DFT results

transition state of the gas-phase reaction Ru(C2H5)Cp(CO)2 + SiH3OH → Ru(OSiH3)Cp(CO)2 + C2H6, singlet path, step 2 of 2; second reactant: a molecular model of a lone silanol, in its smallest model; surface modeled: silica; ωB97X-D3(BJ); magnitude of the imaginary vibrational frequency: 52 cm⁻¹; length of the additional C-O bond between the two reactants: 1.41 Å; Mayer bond order for the additional inter-reactant C-O bond: 0.71; Hirshfeld charge of the first reactant fragment: 0.05 e
transition state of the gas-phase abstraction Rh(MeCp)(chd) + NH2 → Rh(cyclo[C(CH2)CHCHCHCH])(chd) + NH3, doublet path; chd: 1,3-cyclohexadiene; ωB97X-D3(BJ); magnitude of the imaginary vibrational frequency: 1731 cm⁻¹; Hirshfeld charge of the first reactant fragment: 0.07 e; net spin population on the first reactant fragment: 0.44
activated complex in the gas-phase protolytic reaction between Ta(CH3)3Cl2 and N2H4 that yields Ta(NH2NH)(CH3)3Cl and HCl, step 2 of the 2-step singlet mechanism; ωB97X-D3(BJ); magnitude of the imaginary vibrational frequency: 422 cm⁻¹; Hirshfeld charge of the first reactant fragment: -0.27 e
transition state of the gas-phase oxidative addition Mo(EtCp)2 + SiH4 → MoH(EtCp)2(SiH3), on the triplet potential energy surface; ωB97X-D3(BJ); magnitude of the imaginary vibrational frequency: 201 cm⁻¹; Hirshfeld charge of the first reactant fragment: 0.21 e; net spin population on the first reactant fragment: 1.84